{"compound": "TaTe₄Tl₃", "space_group": "I4̄3m, cubic", "method": "DFT-PBEsol", "formation energy [eV/atom]": -0.20}
{"compound": "CaPd₂Ti", "space_group": "P4/mmm, tetragonal", "method": "MS-PBEl", "remark": "doubtful: it includes the strain energy of another functional's geometry", "formation energy [eV/atom]": -0.60}
{"compound": "SrAl2SnO6", "space_group": "R3", "method": "DFT (LDA)", "remark": "doubtful: it includes the strain energy of another functional's geometry", "formation energy [eV/atom]": -2.91}
{"compound": "Cr6ZnSi", "space_group": "P4/mmm", "method": "DFT (LDA)", "remark": "doubtful", "formation energy [eV/atom]": 0.07}
{"compound": "In₂OSc₆", "space_group": "Fm3̄m, cubic", "method": "hybrid DFT (HSE06)", "remark": "doubtful: it includes the strain energy of another functional's geometry", "formation energy [eV/atom]": -0.98}
{"compound": "CsKSSb₂Se₃", "space_group": "P1, triclinic", "method": "DFT-PBEsol", "formation energy [eV/atom]": -0.68}
{"compound": "GeO₄Si", "space_group": "P2₁2₁2, orthorhombic", "method": "DFT-PBEsol", "formation energy [eV/atom]": -2.20}
{"compound": "CaNiSi", "space_group": "P4/nmm", "method": "DFT-PBEsol", "formation energy [eV/atom]": -0.61}
{"compound": "C₃Ta₄V₂", "space_group": "P3m1, trigonal", "method": "hybrid DFT (HSE06)", "remark": "doubtful: it includes the strain energy of another functional's geometry", "formation energy [eV/atom]": -0.68}
{"compound": "C₂Hf₅Zr", "space_group": "C2/m, monoclinic", "method": "DFT (r2SCAN)", "formation energy [eV/atom]": -0.50}
{"compound": "Sc2InYN4", "space_group": "P4mm", "method": "DFT (r2SCAN)", "formation energy [eV/atom]": -1.55}
{"compound": "S₄Se₆Sn₄Zr", "space_group": "P3m1, trigonal", "method": "DFT (LDA)", "remark": "doubtful: it includes the strain energy of another functional's geometry", "formation energy [eV/atom]": -0.61}